formula  method  remark  reaction threshold energy from thermochemistry at 0 K [eV]
gas-phase dissociative ionization e⁻ + AlMe2(NCO) → AlMe(NCO)⁺ + CH3 + 2 e⁻  ωB97M-V//ωB97X-D3(BJ)  not checked against measurements  10.36
gas-phase dissociative ionization e⁻ + BCpCl2 → BCpCl⁺ + Cl + 2 e⁻  PBE0-D3(BJ)//ωB97X-D3(BJ)  not checked against measurements  9.83
gas-phase dissociative ionization e⁻ + PdMe2 → PdMe⁺ + CH3 + 2 e⁻  PBE0-D3(BJ)//ωB97X-D3(BJ)  not checked against measurements  10.08
the gas-phase dissociative electron attachment e⁻ + SiH2(NHtBu) → SiH(NHtBu)⁻ + H  PBE0-D3(BJ)//ωB97X-D3(BJ)  not checked against measurements  2.10